Computed values

Pd substituting for Si in 4H-SiC (4H polytype, charge +1, spin 1/2, on the hexagonal site of Si, about C3v symmetry, nucleus: Si with 4 C at 1.87 to 1.88 Å, 5.01 Å from the atom with the most spin, mean of 3 alike) was studied in DD-PBE0 on HSE06 geometries, where its Voronoi spin population of the atom equals 0.015 electrons.

The S–Ti complex (S_O–Ti_Hf) in baddeleyite-type HfO2 (charge -1, spin 1/2, on the O site with 3 Hf at a mean 2.08 Å, about C1 symmetry, nucleus: Ti with 5 O at 1.91 to 2.20 Å and 1 S at 2.31 Å, part of the defect and with the most spin) was studied in DD-PBE0 on HSE06 geometries, where its Voronoi spin population of the atom equals 0.885 electrons.